DFT results

Formula; Space group; Case; Functional; Volume [Å³/atom]
K2Ba2AsP; P-4m2; -; DFT (PBEsol); 36.9
triclinic scandium lanthanum bismuth oxide Sc4LaBi3O12; P1; -; r2SCAN meta-GGA; 13.7
Y3CuSi2Al3; P-62m; -; MS0; 19.1
trigonal ordered Hf0.5Zr0.5S2; P-3m1; -; DFT-LDA; 20.8
trigonal sodium silver cadmium sulfide NaAgCdS2; P3m1; -; r2SCAN meta-GGA; 21.8
orthorhombic intermetallic TiV2Ga3; Cmmm; +2.4% uniaxial strain along [010]; r2SCAN meta-GGA; 14.3
Al3N2P; I-4m2; -; DFT (PBEsol); 13.2
monoclinic MgSbO2F; P21/m; -2% uniaxial strain along [001]; rVV10; 13.9